Calculated properties

Compound, System, Method, Remark, Result
Co(acac)2 adsorbed on α-cristobalite SiO2(101) with 4.9 single silanols per nm², "molecular adsorbate, areal density 0.61 nm⁻²", HSE06-D3//r2SCAN+rVV10, the same calculation in r2SCAN+rVV10 missed its lab check, binding energy to the surface (negative if bound) -1.39 eV
Si3H8 surface species on tetragonal MoSi2(110) with Mo and Si in the outermost layer, -, r2SCAN+rVV10//rev-vdW-DF2, the same calculation in rev-vdW-DF2 missed its lab check; an adsorbate has partly split, ΔE_ads (negative for stable adsorption) -3.41 eV; formation energy with SiH4(g) and H2(g) as reference states -3.23 eV
MoOCl4 adsorbed on Mo(110) precovered with 3.6 C2H5 per nm², 1.12 nm² cell, rev-vdW-DF2, "this method missed its lab check on clean surfaces; the layer rearranges into a higher form than its reference, and a lower one may exist; an adsorbed state may be short-lived; it may split as it lands", ΔE_ads (negative for stable adsorption) -5.61 eV; ΔE_ads relative to the clean surface (positive = weaker adsorption) 0.46 eV
NH2 on the hydroxylated (-111) facet of monoclinic-phase HfO2 bearing both terminal (2.3 nm⁻²) and bridging (2.3 nm⁻²) OH, "molecular adsorbate, areal density 0.76 nm⁻²", rev-vdW-DF2//r2SCAN+rVV10, not checked against measurements, binding energy to the surface (negative if bound) -1.24 eV
"SiH4 adsorbed on AlN(10-10), with one OH on each top Al and one H on each top N", "coverage 1.08 per nm², intact", rev-vdW-DF2//r2SCAN+rVV10, "not checked against measurements; the surface is metastable, as it has a lower form", binding energy to the surface (negative if bound) -0.25 eV
CH3I adsorbed on Si-terminated PtSi(011) (axes b < a < c), -, RPBE//rev-vdW-DF2, the same calculation in rev-vdW-DF2 missed its lab check, "ΔE_ads (negative for stable adsorption) 0.02 eV; ΔE_f (vs. CH4(g), HI(g), H2(g)) 0.75 eV"
"atomic Cl adsorbed on fluorinated bixbyite Y2O3(111), with 9.3 F per nm²", coverage of 0.52 × 10¹⁴ cm⁻², RPBE-D3//r2SCAN+rVV10, "not checked against measurements; a self-trapped state could be lower; the gap nearly closes, so it's sensitive to the cell and method; one of several forms of this termination", binding energy to the surface (negative if bound) -1.15 eV; adsorption energy relative to ½ Cl2 0.14 eV
CH3F on the Si-terminated (10-12) surface of TaSi2, -, optB88-vdW//rev-vdW-DF2, the same calculation in rev-vdW-DF2 missed its lab check, "ΔE_ads (negative for stable adsorption) -0.26 eV; ΔE_f (vs. CH4(g), HF(g), H2(g)) 0.81 eV"
O3 adsorbed on bare Cu(111), "coverage 1.14 per nm², intact", rev-vdW-DF2, "the same calculation in r2SCAN+rVV10 missed its lab check; at best metastable, as a reacted form is lower in r2SCAN+rVV10", binding energy to the surface (negative if bound) -2.42 eV
AlH3 adsorbed on Co(0001), -, r2SCAN+rVV10//rev-vdW-DF2, "the same calculation in rev-vdW-DF2 missed its lab check; some starts fell apart, so it may be short-lived", ΔE_ads (negative for stable adsorption) -2.56 eV; formation energy with respect to solid Al and gas-phase H2 -1.01 eV
SiH2Cl2 adsorption complex on Si0.5Ge0.5(100)-(2x1) at an hydrogen coverage of one atom per dimer atom, "molecular adsorbate, areal density 0.82 nm⁻²", RPA+rSE@PBEsol//r2SCAN+rVV10, not checked against measurements; one random arrangement of the alloy, binding energy to the surface (negative if bound) -0.31 eV
acetylacetone (enol) adsorbed on a free monolayer of h-BN, "molecular adsorbate, areal density 0.74 nm⁻²", ωB97M-V//r2SCAN+rVV10, not checked against measurements, binding energy to the surface (negative if bound) -0.63 eV
"SiH4 on β-Si3N4(0001) (6.0 Si-H/nm², 6.0 NH/nm²)", "molecular adsorbate, areal density 0.67 nm⁻²", RPA+rSE@PBEsol//r2SCAN+rVV10, not checked against measurements, binding energy to the surface (negative if bound) -0.21 eV
SiBr3Cl on the Si-terminated (110) surface of Mo3Si, -, optB88-vdW//rev-vdW-DF2, the same calculation in rev-vdW-DF2 missed its lab check, "ΔE_ads (negative for stable adsorption) -0.71 eV; formation energy relative to HCl(g), SiH4(g), HBr(g) and H2(g) -3.83 eV"
HBr on a hydroxylated hexagonal La2O3(0001) slab with 10.0 surface OH per nm², "molecular adsorbate, areal density 0.83 nm⁻²", rev-vdW-DF2//r2SCAN+rVV10, "not checked against measurements; one of several forms of this termination; the surface is metastable, as it has a lower form; at best metastable, as a reacted form is lower in r2SCAN+rVV10", binding energy to the surface (negative if bound) -0.27 eV
"SiMe3(NHSiMe3) adsorbed on Si(100)-(2×1), with one Cl on each dimer atom", "molecular adsorbate, areal density 0.85 nm⁻²", ωB97M-V//r2SCAN+rVV10, not checked against measurements, binding energy to the surface (negative if bound) -0.56 eV
CF2 on clean Pd(111), "molecular adsorbate, areal density 0.95 nm⁻²", r2SCAN+rVV10, this method missed its lab check, binding energy to the surface (negative if bound) -2.88 eV
WI4 adsorbed on Si-terminated t-WSi2(112), -, rev-vdW-DF2, "this method missed its lab check; the surface itself rearranges; some starts fell apart, so it may be short-lived", "ΔE_ads (negative for stable adsorption) -3.86 eV; formation energy, ΔE_form, using solid W, HI gas and H2 gas as references -4.02 eV"
chlorotrimethylsilane on the bare MgO(100) surface, "molecular adsorbate, areal density 0.71 nm⁻²", HSE06-D3//r2SCAN+rVV10, "not checked against measurements; at best metastable, as a reacted form is lower in r2SCAN+rVV10", binding energy to the surface (negative if bound) -0.74 eV
"atomic F adsorbed on hydroxylated wurtzite ZnO(10-10), with 3.0 terminal OH, 3.0 bridging OH and 3.0 H2O per nm²", coverage 0.75 per nm², rev-vdW-DF2//r2SCAN+rVV10, "not checked against measurements; a self-trapped state could be lower; the gap nearly closes, so it's sensitive to the cell and method", binding energy to the surface (negative if bound) -2.23 eV; adsorption energy relative to ½ F2 -1.06 eV
Al(C2H5)3_ad on the NiAl(110) facet terminated by both Al and Ni and already bearing C2H5 at a surface density of 5.3 nm⁻², in-plane cell area 0.94 nm², RPBE//rev-vdW-DF2, the same calculation in rev-vdW-DF2 missed its lab check on clean surfaces; the layer rearranges into a lower form than its reference; an adsorbed state may be short-lived, ΔE_ads (negative for stable adsorption) 0.30 eV
"CHF3/monolayer WSe2, freestanding", "molecular adsorbate, areal density 0.66 nm⁻²", RPBE-D3//r2SCAN+rVV10, not checked against measurements, binding energy to the surface (negative if bound) -0.17 eV
chd adsorbed on Ru(10-15), "chd: 1,3-cyclohexadiene", RPBE//rev-vdW-DF2, the same calculation in rev-vdW-DF2 missed its lab check, ΔE_ads (negative for stable adsorption) -1.60 eV; formation energy with CH4(g) and H2(g) as reference states 5.66 eV
atomic F on CO-precovered Ir(211) (7.3 CO/nm²), in-plane cell area 1.09 nm², RPBE//rev-vdW-DF2, the same calculation in rev-vdW-DF2 missed its lab check on clean surfaces; the layer rearranges into a lower form than its reference, ΔE_ads (negative for stable adsorption) -3.25 eV; ΔE_ads relative to the clean surface (positive = weaker adsorption) 0.54 eV
ZrCp(NMe2)3 adsorbed on bare InP(110), "molecular adsorbate, areal density 0.68 nm⁻²", rev-vdW-DF2//r2SCAN+rVV10, the same calculation in r2SCAN+rVV10 missed its lab check, binding energy to the surface (negative if bound) -1.20 eV
C2H6 adsorbed on the fluorinated α-Al2O3(0001) surface with a bridging F density of 15.3 nm⁻², "molecular adsorbate, areal density 0.73 nm⁻²", RPBE-D3//r2SCAN+rVV10, not checked against measurements, binding energy to the surface (negative if bound) -0.19 eV
adsorbed CF4 on 4H-SiC(0001):OH with every surface Si site bearing one OH, "molecular adsorbate, areal density 1.02 nm⁻²", rev-vdW-DF2//r2SCAN+rVV10, not checked against measurements; an idealized termination, binding energy to the surface (negative if bound) -0.16 eV
atomic F adsorbed on Si-terminated ZrSi2(021) (axes c < a < b), -, RPBE//rev-vdW-DF2, the same calculation in rev-vdW-DF2 missed its lab check, ΔE_ads (negative for stable adsorption) -4.86 eV; formation energy with HF(g) and H2(g) as reference states -1.18 eV
"Hf(MeCp)2Me(OMe) adsorbed on amorphous Si2N2O with 1.7 NH2, 3.4 OH and 3.4 NH per nm²", "molecular adsorbate, areal density 0.85 nm⁻²", rev-vdW-DF2//r2SCAN+rVV10, "not checked against measurements; one small patch, and a learned potential made the glass; the surface is metastable, as it has a lower form", binding energy to the surface (negative if bound) -1.01 eV
SiH3(NMe2) adsorbed on a free monolayer of MoS2, "coverage 0.72 per nm², intact", RPA@PBEsol//r2SCAN+rVV10, not checked against measurements, binding energy to the surface (negative if bound) -0.35 eV
N2 adsorbed on bare β-Ga2O3(010), "coverage 0.73 per nm², intact", ωB97M-V//r2SCAN+rVV10, "the surface is metastable, as it has a lower form", binding energy to the surface (negative if bound) -0.37 eV
HfCl4 adsorbate on a clean TiO2(001) substrate (anatase phase), "molecular adsorbate, areal density 0.78 nm⁻²", RPBE-D3//r2SCAN+rVV10, not checked against measurements; the real surface's reconstruction is left out; a bond of the surface opens, binding energy to the surface (negative if bound) -2.90 eV